Computed values

HfN in Fm-3m, Pd migration by the interstitial mechanism; PBEsol on r2SCAN geometries (remark: not checked against measurements); migration barrier in all three dimensions: 1.05 eV; solution energy at the highest saddle point, relative to bulk Pd: 9.92 eV; energy of the true interstitial relative to the lowest-energy configuration, in which it occupies a host site: 0.99 eV; diffusion barrier between interstitial sites, excluding paths that rest on a host atom's site: 0.06 eV
vanadium aluminium carbide (V2AlC) in P6_3/mmc, Zr diffusing by the vacancy mechanism, replacing aluminum, with an aluminum-site vacancy as its partner; RPBE on r2SCAN geometries (remark: not checked against measurements; an upper bound; activation energies built on it missed their lab check); barrier to migration parallel to the (001) plane: 0.81 eV; energy of the highest solute–vacancy exchange transition state above the lowest-energy solute–vacancy pair: 0.72 eV